Crystal; Space group; Case; Functional; Remark; Result
orthorhombic C5H3I2N; Fmm2; -; HSE06+D3(BJ); -; calculated E_gap 3.92 eV
hexagonal B2Mn; P6/mmm; -; PBEsol+DMFT; -; "maximum long-time d-shell magnetic moment in the paramagnetic phase 1.573 μB; largest instantaneous d-shell moment m_inst 2.338 μB"
orthorhombic BaCr2O5; Pmmn; -; GGA-PBEsol; -; frequency of the lowest Γ-point optical mode (negative values denote imaginary frequencies) 51.41 1/cm
ZnCuAl4O8; F-43m; at 4 GPa; PBEsol+U; -; calculated E_gap 0.00 eV
monoclinic BiSe2; C2/m; -3.6% axial strain along [010] at fixed cross-section; r2SCAN+D3(BJ); -; "harmonic average of the effective mass of holes over crystal directions 0.245 m_0; ΔE vs. the undeformed cell 8.803 meV per atom; σ_uniaxial (tensile > 0) -2.852 GPa"
cubic Co5Zr; F-43m; -; HSE06 hybrid DFT; -; "electronic density of states near the Fermi level (within about 0.2 eV) 0.749 states/eV per atom; spin polarization near the Fermi level -39.67 %; maximum local spin moment 1.933 μB"
full-Heusler Co2FeSi; -; +1.8% shear, axes [001] and [110]; GGA-PBEsol; doubtful: the average over energy may be far from the value at the Fermi level itself, and can even change the other way; electronic density of states near the Fermi level (within about 0.2 eV) 1.257 states/eV per atom
Sr3Al; P4/mmm; -; DFT-LDA; -; ΔHf -0.11 eV/atom
NbIr; P4/mmm; -0.8% biaxial strain in the (100) plane; DFT-LDA; -; "electronic density of states near the Fermi level (within about 0.2 eV) 0.804 states/eV per atom; ⟨vF⟩ 6.216 10⁵ m/s"
tetragonal ordered Ti0.8Zr0.2Fe; P4/mmm; under an applied pressure of 6 GPa; HSE06 hybrid DFT; -; electronic density of states near the Fermi level (within about 0.2 eV) 0.145 states/eV per atom
orthorhombic AgNi; Pmma; magnetic moments reversed on every other (100) plane; optB88-vdW; doubtful: it includes the strain energy of another functional's geometry; total energy relative to the FM-initialised calculation 2.01 meV per Ni atom
tetragonal CoFe3Ni6Pd2; P4mm; -; HSE06 hybrid DFT; -; net magnetic moment μ 1.46 μB/atom
ZrWCSi; R3m; -; r2SCAN meta-GGA; -; atomic volume 14.6 Å³/atom
orthorhombic Ni2O3Sr; Cmmm; -; WC; doubtful; net magnetic moment μ 0.12 μB/atom
trigonal AlF6InPb; P312; -; HSE06 hybrid DFT; -; calculated lowest direct band-gap energy E_dir 4.269 eV
U2N3; P-3m1; -; GGA-PBEsol; -; frequency of the lowest Γ-point optical mode (negative values denote imaginary frequencies) 107.0 1/cm
Sn3Ge12Si; R3m; -; SevenNet-l3i5 (machine-learned potential); -; atomic volume 25.5 Å³/atom
Sc4ZnAuAg6; I4mm; -; PET-OMat-S (machine-learned potential); -; frequency of the lowest Γ-point optical mode (negative values denote imaginary frequencies) 45.84 1/cm
orthorhombic Ag2GeS3; Cmc21; biaxially strained by +2.4% in the (100) plane; GGA-PBEsol; -; "ΔE vs. the undeformed cell 6.137 meV per atom; mean in-plane stress σ∥ (positive = tensile) 1.954 GPa"
tetragonal Co8Ga; I4/mmm; -; MACE-MPA-0 (machine-learned potential); -; "G_Hill 85.10 GPa; polycrystalline Young's modulus (Hill) 220.6 GPa; C11 312.0 GPa; C12 80.19 GPa; C13 144.2 GPa; C33 259.5 GPa"
orthorhombic AsSbSiZn; I212121; -; PET-MAD-S 1.6 (machine-learned potential); -; ΔHf -0.12 eV/atom
rhombohedral Br2Cl2CsY; R3m; -; PET-OMat-S (machine-learned potential); without LO-TO splitting; highest optical phonon frequency at Γ 239 1/cm
Ti2Co3Si; P63/mmc; -; HSE06 hybrid DFT; -; "electronic density of states near the Fermi level (within about 0.4 eV) 0.553 states/eV per atom; G_Hill 84.12 GPa; polycrystalline Young's modulus (Hill) 224.5 GPa; C11 420.2 GPa; C12 93.68 GPa; C13 147.0 GPa"
NiOF3; C2/m; -; rVV10; -; "unit-cell parameter a 11.61 Å; cell parameter along the b axis 3.061 Å; c 7.063 Å; mass density 3.585 g/cm^3; avg. NN distance rNN 1.762 Å; β angle of the conventional unit cell 103.5 deg"